Within HSE06, a missing selenium atom in cubic SiAs4Se8 in F-43m (site 16e at 0.62 0.62 0.62) (remark: further charges may be stable) is found to have a transition level (+2/0) above Ev of 0.38 eV and a transition level (+2/0) below Ec of 0.65 eV.

MnPt15In4 in P4/mmm was studied in r2SCAN with spin–orbit coupling, where its Mn orbital moment for magnetization along the c axis equals 0.029 μ_B and its Mn orbital moment for magnetization along the a axis equals 0.031 μ_B.

orthorhombic ScFe2C2 (scandium iron carbide) in Fddd was studied in r2SCAN with spin–orbit coupling, where its MCA constant equals 0.15 MJ/m³ and its E_MAE equals 0.024 meV per magnetic atom.

Within r2SCAN, RbMnP in P4/nmm is found to have an antiferromagnetic transition temperature of 369 K and a highest magnon speed of 34 km s⁻¹.

Within r2SCAN, hexagonal Mg3IrIn3 intermetallic in P6_3/mmc is found to have an absolute value of eQV_zz/h at the iridium nucleus of 140 MHz and a frequency of the uppermost Ir NQR line of 70.0 MHz.

Within r2SCAN with spin–orbit coupling, hexagonal TiCoGe (titanium cobalt germanide) in P-62m is found to have a MCA constant of -0.18 MJ/m³ and an E_MAE of -0.045 meV per magnetic atom.

Within r2SCAN with spin–orbit coupling, MgMnPdPt in I-4m2 is found to have a Mn orbital moment for magnetization along the c axis of 0.019 μ_B and a Mn orbital moment for magnetization along the a axis of 0.016 μ_B.

Within r2SCAN, Ca8PN4 in F-43m is found to have a distance between the nearest calcium and nitrogen atoms of 2.44 Å and a distance between the nearest calcium and phosphorus atoms of 2.65 Å.

Within r2SCAN with HSE06 band edges, nitrogen on the oxygen site in trigonal SrBi2O6 (strontium bismuth oxide) in P-31m is found to have a donor level (+1/0) above Ev of 1.76 eV and a donor level (+1/0) below Ec of 1.01 eV.

Within HSE06 with spin–orbit coupling, holes in trigonal SrNiTeO6 in P312 (remark: The holes are so heavy that they may hop rather than move in bands, which the calculation assumes) is found to have a Seebeck coefficient at 900 K and a carrier concentration of 1e+18 cm⁻³ of 887 μV K⁻¹, a Seebeck coefficient at 900 K and a carrier concentration of 1e+19 cm⁻³ of 689 μV K⁻¹, a Seebeck coefficient at 900 K and a carrier concentration of 1e+20 cm⁻³ of 491 μV K⁻¹ and a Seebeck coefficient at 900 K and a carrier concentration of 1e+21 cm⁻³ of 292 μV K⁻¹.

Ruthenium on the zirconium site in polar orthorhombic ZrO2 was studied in r2SCAN with HSE06 band edges, where its double donor level (+2/+1) above Ev equals 1.01 eV, its double donor level (+2/+1) below Ec equals 4.49 eV, its donor level (+1/0) above Ev equals 2.23 eV, its donor level (+1/0) below Ec equals 3.27 eV, its acceptor level (0/−1) above Ev equals 2.90 eV and its acceptor level (0/−1) below Ec equals 2.59 eV.

trigonal Ba3Te2Se in P-3m1 was studied in HSE06 with spin–orbit coupling, where its intrinsic Saa(900 K) equals -439 μV K⁻¹ and its undoped c-axis Seebeck coefficient at 900 K equals -720 μV K⁻¹.

Within r2SCAN, tetragonal Ca3AuIn2 intermetallic in P4/mmm is found to have a Vzz(Au) of -2.81 ×10²¹ V/m², a (Vxx − Vyy)/Vzz at the Au site of 0.00, an absolute value of eQV_zz/h at the gold nucleus of 37.2 MHz and a frequency of the uppermost Au NQR line of 18.6 MHz.

Within r2SCAN+rVV10, monoclinic CsSrNpBr6 (cesium strontium neptunium bromide) in Cc is found to have a calculated smallest direct gap of 1.92 eV.

Within r2SCAN, tetragonal PdPtSb (palladium platinum antimonide) in P4/nmm is found to have a Vzz(Pt) of 5.04 ×10²¹ V/m² and a (Vxx − Vyy)/Vzz at the Pt site of 0.00.

Within r2SCAN, orthorhombic VWCoIr intermetallic in Pmmm is found to have a (Vxx − Vyy)/Vzz at the W site of 0.46.